Simulation summary

With r2SCAN meta-GGA, we obtain for La_i in amorphous Na2Si2O5 (in the +1 charge state, mean over the most stable site of each cell) (remark: this method missed its lab check; a learned potential made the glass) a distance between La and the closest atom of 2.36 Å.